Simulation summary

r²SCAN+rVV10 run on β-phase ZrF₄(100) with a single added ZrF₄ unit, reaction Zr(Me2amd)3* + F* → ZrF(Me2amd)3(g) (Me2amd = N,N'-dimethylacetamidinate) at the added Zr atom (originally bonded to 6 F), 1.54 nm² supercell (remark: not checked against measurements; a state may be metastable) finished: E_des of the etch product = 2.70 eV
r²SCAN+rVV10 run on NiCl₂ surface with (101̄4) orientation, reaction Ni(OH)2* → Ni vacancy + Ni(OH)2(g) at a top Ni atom (originally bonded to 5 Cl), 1.44 nm² supercell (remark: not checked against measurements) finished: E_des of the etch product = 4.40 eV
RPBE//r²SCAN+rVV10 run on bare bixbyite In2O3(111), reaction In(SCH3)3* + 3 H* (on O) → In vacancy holding 3 H + In(SCH3)3(g) at a top In atom (originally bonded to 5 O), 1.78 nm² cell (remark: not checked against measurements; a state may be metastable) finished: E_des of the etch product = 1.00 eV
r²SCAN+rVV10 run on Cu(111) with an adatom, reaction CuBr(PMe3)* → CuBr(PMe3)(g) at the added Cu atom (originally bonded to 3 Cu), 1.37 nm² cell (remark: not checked against measurements) finished: E_des of the etch product = 2.28 eV
HSE06-D3(BJ)//r²SCAN+rVV10 run on CoCl₂ surface with (101̄4) orientation, reaction Co(NMe2)* + Cl* → Co vacancy + CoCl(NMe2)(g) at a top Co atom (originally bonded to 5 Cl), 1.49 nm² supercell (remark: not checked against measurements) finished: E_des of the etch product = 3.28 eV
r²SCAN+rVV10 run on MgF₂ surface with (110) orientation, reaction Mg(acac)* + F* → Mg vacancy + MgF(acac)(g) at a top Mg atom (originally bonded to 5 F), 1.58 nm² supercell (remark: not checked against measurements) finished: E_des of the etch product = 5.68 eV
ωB97M-V//r²SCAN+rVV10 run on bare (1̄11) surface of monoclinic HfO₂, reaction Hf(CH3COO)4* + 4 H* (on O) → Hf vacancy holding 4 H + Hf(CH3COO)4(g) at a top Hf atom (originally bonded to 6 O), 1.31 nm² supercell (remark: not checked against measurements; a state may be metastable; crowded by its periodic images; the last uptake includes an O atom's return to its site) finished: E_des of the etch product = 5.81 eV
HSE06-D3(BJ)//r²SCAN+rVV10 run on amorphous HfO₂ (6.7 F nm⁻²), reaction HfCl2* + 2 F* → Hf vacancy + HfF2Cl2(g) at a top Hf atom (originally bonded to 5 F and 1 O), 1.19 nm² supercell (remark: not checked against measurements; a state may be metastable; one patch of a glass that a learned potential made; the surface is metastable, as it has a lower form) finished: E_des of the etch product = 4.04 eV
rev-vdW-DF2//r²SCAN+rVV10 run on HfF₄(100) with a single HfF₄ unit added, reaction HfCl3* + F* → HfFCl3(g) at the added Hf atom (originally bonded to 6 F), 1.52 nm² supercell (remark: not checked against measurements) finished: E_des of the etch product = 1.21 eV
RPBE//r²SCAN+rVV10 run on LiF surface with (100) orientation, reaction Li(Me2amd)* → Li vacancy + Li(Me2amd)(g) (Me2amd = N,N'-dimethylacetamidinate) at a top Li atom (originally bonded to 5 F), 1.18 nm² supercell (remark: not checked against measurements) finished: E_des of the etch product = 1.21 eV
r²SCAN+rVV10 run on MgCl₂ surface with (101̄4) orientation, reaction Mg(py)* + 2 Cl* → Mg vacancy + MgCl2(py)(g) (py = pyridine) at a top Mg atom (originally bonded to 5 Cl), 1.56 nm² supercell (remark: not checked against measurements) finished: E_des of the etch product = 3.12 eV
r²SCAN+rVV10 run on Mo(110) with an adatom, reaction Mo(hfac)2* → Mo(hfac)2(g) at the added Mo atom (originally bonded to 4 Mo), 1.75 nm² cell (remark: not checked against measurements; a state may be metastable; another spin state is close in energy) finished: E_des of the etch product = 8.53 eV
HSE06-D3(BJ)//r²SCAN+rVV10 run on GaF₃(011̄2) with a single GaF₃ unit added, reaction GaCl3* → GaCl3(g) at the added Ga atom (originally bonded to 6 F), 2.01 nm² supercell (remark: not checked against measurements) finished: E_des of the etch product = 1.98 eV
ωB97M-V//r²SCAN+rVV10 run on α-AlF3(01-12) at its fivefold site, reaction AlH2* + F* → Al vacancy + AlH2F(g) at a top Al atom (originally bonded to 5 F), 1.92 nm² cell (remark: not checked against measurements) finished: E_des of the etch product = 4.19 eV
r²SCAN+rVV10 run on (011̄2)-oriented Cr₂O₃ with a clean surface, reaction Cr(acac)3* + 3 H* (on O) → Cr vacancy holding 3 H + Cr(acac)3(g) at a top Cr atom (originally bonded to 5 O), 1.32 nm² supercell (remark: not checked against measurements; a state may be metastable; crowded by its periodic images) finished: E_des of the etch product = 3.52 eV
r²SCAN+rVV10 run on ZnF₂ surface with (110) orientation, reaction Zn(NMe2)2* → Zn vacancy + Zn(NMe2)2(g) at a top Zn atom (originally bonded to 5 F), 1.65 nm² supercell (remark: not checked against measurements; a state may be metastable) finished: E_des of the etch product = 3.28 eV